compound & space group & functional & result \\
\hline
Ta$_{2}$S & Pbcm & DFT (r2SCAN) & real part of the dielectric function at 633 nm 7.2; imaginary part of the dielectric constant at a wavelength of 633 nm 25 \\
CaGaF$_{5}$ & C2/c & DFT (r2SCAN) & nearest-neighbour Ga–F distance 1.84 Å; nearest-neighbour Ca–F distance 2.21 Å \\
KYCu$_{2}$Sb$_{2}$ & P$\bar{3}$m1 & hybrid DFT (HSE06) & calculated SOC-corrected band gap 0.00 eV \\
MgBi$_{2}$ & Cmcm & r2SCAN+rVV10 & calculated E$_{gap}$ 0.0 eV \\
Ni$_{2}$AgGa$_{2}$ & P4/mbm & DFT (r2SCAN) & V/N 13 Å³ per atom \\
Rh2NdGe2 & I4/mmm, #139 & DFT (r2SCAN) & main component V$_{zz}$ of the EFG tensor at Rh -2.52 ×10²¹ V/m²; electric field gradient asymmetry η at the rhodium nucleus 0.00; main component V$_{zz}$ of the EFG tensor at Ge 5.30 ×10²¹ V/m²; electric field gradient asymmetry η at the germanium nucleus 0.00; Ge quadrupolar coupling magnitude 25.1 MHz; highest ν$_{NQR}$(Ge) 4.19 MHz \\
LaPd$_{4}$In$_{6}$ & P$\bar{6}$m2 & DFT (r2SCAN) & unscreened free-electron (Drude) plasma energy 4.76 eV; unscreened plasma energy (minimum over polarisation directions) 4.10 eV; energy of the lowest plasmon mode 11.22 eV; localized surface plasmon resonance quality factor −ε$_{1}$/ε$_{2}$ at 633 nm 0.63; solar energy absorption of an opaque layer 33 %; T$_{lum}$ (film thickness 10 nm) 29 % \\
Sr$_{6}$CuBi$_{2}$ & P$\bar{6}$2m & r2SCAN+rVV10 & V/N 37 Å³ per atom \\